DFT results

When a Si_Al center (site 2 of 2) in Ga2Al2BAs5 (R3m, no. 160) (site fraction 1/8) is calculated with r²SCAN (remark: doubtful), the substitution energy E_sub is 1.89 eV.
We ran HSE on a Se_Cu center in 3R beta-CuCNS (R3m, no. 160) (site fraction 1/16) and found that its substitution energy E_sub is 3.30 eV.
When a P_Se center (site 2 of 4) in ordered In0.625Ga0.375Te0.5Se0.5 (P3m1, no. 156) (site fraction 1/12) is calculated with PET-OMat-S (machine-learned potential) (remark: doubtful: it includes the strain energy of another functional's geometry), the substitution energy E_sub is 1.28 eV.
We ran GGA-PBEsol on a Hg_Ga center (next to 3 As and 1 Se) in Ga5As3Se3 (Pmm2, no. 25) (site fraction 1/30) and found that its substitution energy E_sub is 1.35 eV.
We ran PET-MAD-S 1.6 (machine-learned potential) on a Ga_Cu center (site 2 of 2) in enargite-type Cu3SbS4 (site fraction 1/12) and found that its substitution energy E_sub is -0.53 eV.
When Ca substituting for Ba (12-fold site) in BaHf2O5 (C2/m) (1 in 6) is calculated with PET-MAD-S 1.6 (machine-learned potential), the substitution energy E_sub is 0.60 eV.
When an Er_Mg center in MgAl2O4 spinel (Fd-3m, no. 227) (site fraction 1/8) is calculated with PET-OMat-S (machine-learned potential), the substitution energy E_sub is 0.02 eV.
When a Fe_Ir center (4-fold site) in Hf3Ir5B2 (P4/mbm, no. 127) (site fraction 1/20) is calculated with MACE-MPA-0 (machine-learned potential), the substitution energy E_sub is 0.08 eV.
We ran r²SCAN+SOC on an Au_Nb center (5-fold site) in Ba2Nb5O9 (P4/mmm, no. 123) (site fraction 1/10) (remark: doubtful: it includes the strain energy of another functional's geometry) and found that its substitution energy E_sub is 4.35 eV.
When Ga substituting for Ge (site 7 of 7) in Ge7Si5C2 (R3m) (1 in 21) is calculated with LDA (remark: doubtful: it includes the strain energy of another functional's geometry), the substitution energy E_sub is 0.22 eV.
When an Al_Zn center (site 3 of 4) in ordered ZnS0.5Se0.5 (Pmc21, no. 26) (site fraction 1/16) is calculated with vdW-DF2 (remark: doubtful: it includes the strain energy of another functional's geometry), the substitution energy E_sub is 0.32 eV.
When a Te_P center in CaZn2P2 (P-3m1, no. 164) (site fraction 1/12) is calculated with MACE-MPA-0 (machine-learned potential), the substitution energy E_sub is 0.35 eV.